At the HSE level, CdZn3S2Se2 in Amm2 (on the lattice of MgZn3S2Se2) shows a calculated smallest direct gap of 2.311 eV.
At the r²SCAN level, Hg1 Sc2 Se2 Te2 in C2 (same cell size and shape as HgGa2Se2Te2) shows a calculated smallest direct gap of 1.643 eV.